HSE06@PBE gives Sn$_3$Se$_2$S$_4$ (P-1, triclinic) a calculated band gap of 1.6 eV.
PBEsol predicts that the (110) surface of Mg-In compound MgIn (P4/mmm, tetragonal) (13.9 Å thick) (remark: doubtful: it includes the strain energy of another functional's geometry) has a surface energy of 0.7 J/m2.